{"compound": "V₂ScO₆", "space_group": "C2/m", "method": "r2SCAN+U", "ρ [g/cc]": 4.14, "E_compound − E_competing phases [meV atom⁻¹]": 74}
{"compound": "BiO₂", "space_group": "C2/c", "method": "r2SCAN+rVV10", "ρ [g/cc]": 9.54, "E_compound − E_competing phases [meV atom⁻¹]": -13, "atomization energy per atom [eV/atom]": 3.92}
{"compound": "InY₃Te₂", "space_group": "Immm", "method": "r2SCAN+rVV10", "ρ [g/cc]": 6.02, "E_compound − E_competing phases [meV atom⁻¹]": 20, "atomization energy per atom [eV/atom]": 4.72, "electronic DOS g(EF) [per eV per atom]": 0.22}
{"compound": "Bi₂GeS₄", "space_group": "R-3m", "method": "vdW-DF3-opt2", "ρ [g/cc]": 6.06, "E_compound − E_competing phases [meV atom⁻¹]": 34}
{"compound": "NbTaB", "space_group": "Cmcm", "method": "DFT-r2SCAN", "ρ [g/cc]": 11.53, "E_compound − E_competing phases [meV atom⁻¹]": 34, "atomization energy per atom [eV/atom]": 7.40, "electronic DOS g(EF) [per eV per atom]": 0.50}
{"compound": "Zr5Mn", "space_group": "Cmmm", "method": "DFT-r2SCAN", "ρ [g/cc]": 6.71, "E_compound − E_competing phases [meV atom⁻¹]": 116, "atomization energy per atom [eV/atom]": 5.20, "electronic DOS g(EF) [per eV per atom]": 0.60}
{"compound": "YInB₂O₆", "space_group": "R-3", "method": "r2SCAN+rVV10", "ρ [g/cc]": 4.81, "E_compound − E_competing phases [meV atom⁻¹]": 16, "atomization energy per atom [eV/atom]": 6.50}
{"compound": "Ti₄TbN₆", "space_group": "Cmcm", "method": "DFT-PBEsol", "ρ [g/cc]": 6.36, "E_compound − E_competing phases [meV atom⁻¹]": -5, "electronic DOS g(EF) [per eV per atom]": 0.20}
{"compound": "Ni₆Sc₂Ge", "space_group": "C2/m", "method": "DFT-r2SCAN", "ρ [g/cc]": 7.22, "E_compound − E_competing phases [meV atom⁻¹]": 43, "atomization energy per atom [eV/atom]": 4.85, "electronic DOS g(EF) [per eV per atom]": 0.56}
{"compound": "GaV₃N", "space_group": "Cmcm", "method": "DFT-r2SCAN", "ρ [g/cc]": 6.64, "E_compound − E_competing phases [meV atom⁻¹]": 4, "atomization energy per atom [eV/atom]": 5.10, "electronic DOS g(EF) [per eV per atom]": 0.49}
{"compound": "anti-ThCr2Si2-type BiEr₂O₂", "space_group": "I4/mmm", "method": "DFT-r2SCAN", "ρ [g/cc]": 9.82, "E_compound − E_competing phases [meV atom⁻¹]": -73, "electronic DOS g(EF) [per eV per atom]": 0.11}
{"compound": "FeTaAs", "space_group": "Pnma", "method": "DFT-r2SCAN", "ρ [g/cc]": 12.39, "E_compound − E_competing phases [meV atom⁻¹]": 160, "electronic DOS g(EF) [per eV per atom]": 0.54}
{"compound": "La₄As₂Br₃", "space_group": "P-3m1", "method": "optB86b-vdW", "ρ [g/cc]": 5.69, "E_compound − E_competing phases [meV atom⁻¹]": 5, "electronic DOS g(EF) [per eV per atom]": 0.50}
{"compound": "Nb₁₅Mg₃₂BiO₇₂", "space_group": "P3", "method": "DFT-r2SCAN", "ρ [g/cc]": 4.52, "E_compound − E_competing phases [meV atom⁻¹]": 1, "atomization energy per atom [eV/atom]": 5.92}
{"compound": "Hf₃InN₂", "space_group": "P6₃/mmc", "method": "r2SCAN+rVV10", "ρ [g/cc]": 12.65, "E_compound − E_competing phases [meV atom⁻¹]": 26, "atomization energy per atom [eV/atom]": 6.82, "electronic DOS g(EF) [per eV per atom]": 0.39}
{"compound": "stibiocolumbite (NbSbO₄)", "method": "DFT-r2SCAN", "ρ [g/cc]": 5.66, "E_compound − E_competing phases [meV atom⁻¹]": -32, "atomization energy per atom [eV/atom]": 5.69, "experimental value": "density = 5.68 g/cm³ (stibiocolumbite, calculated from unit cell, X-ray)"}